First-principles data

LAK + defect scattering theory run on Pd2Si [P-62m], Pd on Si's site, the 1b Si site (remark: not checked against measurements; the crystal distorts easily, so it may depend on the cell; may not be converged with the cell's size; a host atom left its site as it relaxed; may depend on the cell's size) finished: orientationally averaged specific residual resistivity (dilute limit) = 80.3 μΩ cm per at.%
optB88-vdW//rev-vdW-DF2 run on CH3C(O)CHC(CH2)O adsorbed on the Mo (111) facet (remark: the same calculation in rev-vdW-DF2 missed its lab check) finished: formation energy relative to CH4(g), H2O(g) and H2(g) = 2.32 eV